* Os2NBr8 in C2/m: r2SCAN E(first peak) − E(first inflection) 0.4 eV
* BaPO3F in Pnma, element: O, hole: whole: r2SCAN E(first peak) − E(first inflection) 3.2 eV
* CoCuO2 in C2/m, #12: r2SCAN E(first peak) − E(first inflection) 0.4 eV
* sulfuryl chloride in Fdd2, #43, element: S, hole: whole: r2SCAN E(first peak) − E(first inflection) 1.6 eV
* lithium nitrate in R-3c, #167: r2SCAN E(first peak) − E(first inflection) 0.4 eV